With rev-vdW-DF2//r2SCAN+rVV10, we obtain for the reaction HBr(g) → HBr(surface, split or whole) on HBr/GaAs(110) (0.7 molecules nm⁻² adsorbed on the clean surface) (in-plane supercell area: 1.35 nm2) (remark: r2SCAN+rVV10 missed its lab check on metals) a mean reaction energy (from zero up to this coverage) of -1.26 eV.
With r2SCAN+rVV10, we obtain for the ligand transfer F* + SiH2Cl2 → Cl* + SiH2FCl, which hands Cl to a top Ga atom (originally bonded to 3 F and 2 O) on surface-fluorinated β-Ga$_2$O$_3$(010), 11.6 F nm⁻² (in-plane supercell area: 1.37 nm2) (remark: this method missed its lab check on barriers; a lower path may exist; the surface is metastable, as it has a lower form) an activation barrier (from the adsorbed state) of 0.10 eV, a transition-state energy (relative to the separated reactants) of -0.78 eV and a reverse barrier (from the adsorbed products) of 0.17 eV.